Computed values

r2SCAN gives a (001) slab of ZrAsP (space group P4/nmm, #129) a surface energy σ of 0.7 J/m^2.
r2SCAN predicts that a (111) slab of CaAl2ThO6 (space group Pmc21, #26) has a surface energy σ of 1.5 J/m^2.
r2SCAN predicts that a (121) slab of perovskite CaOsO3 has a surface energy σ of 1.4 J/m^2.
r2SCAN predicts that a (021) slab of Sr5NiPd2Zn2 (space group Cmc21, #36) (spin-paired calculation) has a surface energy σ of 0.5 J/m^2.
r2SCAN predicts that a (103) slab of V2Ru (space group I4/mmm, #139) has a surface energy σ of 3.0 J/m^2.
r2SCAN+rVV10 gives the (230) surface of LiMg2Al9Sb8Te4 (space group I222) a surface energy σ of 0.6 J/m^2.
r2SCAN+D4 gives a (010) slab of Hf2GeTe2 (space group Pnma, #62) a surface energy σ of 0.4 J/m^2.
r2SCAN+rVV10 gives a (10-13) slab of KXe34Cl (space group P-6m2, #187) a surface energy σ of 0.1 J/m^2.
r2SCAN predicts that a (101) slab of Cd2Nb2O7 (space group I-42d, #122) (remark: may be polar) has a surface energy σ of 1.1 J/m^2.
r2SCAN gives the (100) surface of ZrO2 (space group Pca21) (remark: perhaps lowered by a distortion) a surface energy σ of 1.4 J/m^2. Measurements on ZrO2 (monoclinic, P21/c) find a mean surface energy of 2.9 J/m² (surface enthalpy, hydrated surface, averaged over facets, calorimetry on nanoparticles).
r2SCAN gives a (210) slab of ScSnSbO6 (space group P42nm, #102) (remark: may be polar) a surface energy σ of 1.6 J/m^2.
r2SCAN gives a (012) slab of LiCu5P2S8 (space group Pm, #6) a surface energy σ of 0.3 J/m^2.
r2SCAN predicts that a (100) slab of ZrTa2C (space group Cmmm, #65) has a surface energy σ of 2.3 J/m^2.
r2SCAN gives a (101) slab of Cr5B4 (space group Immm, #71) a surface energy σ of 2.8 J/m^2.
r2SCAN gives a (100) slab of KBa14GdSc16O40 (space group Pm, #6) a surface energy σ of 1.1 J/m^2.
r2SCAN+rVV10 predicts that the (112) surface of La31YCTe23 (space group P1) (remark: perhaps lowered by a distortion) has a surface energy σ of 0.9 J/m^2.
r2SCAN+rVV10 gives a (0001) slab of TlHf2BTe2 (space group P-3m1, #164) a surface energy σ of 0.4 J/m^2.
r2SCAN predicts that a (311) slab of Ca6SnO8 (space group Fm-3m, #225) has a surface energy σ of 1.4 J/m^2.
r2SCAN+rVV10 gives a (001) slab of Hf3Te2 (space group I4/mmm, #139) a surface energy σ of 0.2 J/m^2.
r2SCAN predicts that a (100) slab of NiPb2Bi2 (space group P4bm, #100) (spin-paired calculation) has a surface energy σ of 0.3 J/m^2.
r2SCAN predicts that the (10-11) surface of ScZr2Ni2 (space group R-3) (no spin) has a surface energy σ of 1.7 J/m^2.
r2SCAN gives a (210) slab of Mo2ZnSi2 (space group P4/mbm, #127) a surface energy σ of 2.0 J/m^2.
r2SCAN predicts that a (110) slab of Ti3V5Co8Cu3Si8 (space group Pmm2, #25) (spin-paired calculation) (remark: may be polar) has a surface energy σ of 2.6 J/m^2.
r2SCAN predicts that a (0001) slab of Y2Co17 (space group P63/mmc, #194) has a surface energy σ of 2.2 J/m^2.